{"formula": "copper", "sg": "Fm-3m", "case": "Cl_Cu–S_Cu defect pair, 108 atoms in the defect-free supercell", "xc": "r²SCAN", "remark": "the two sharing one site, which wasn't tried, may be lower", "pair separation r(Cl–S) for the most stable structure identified [Å]": 3.03}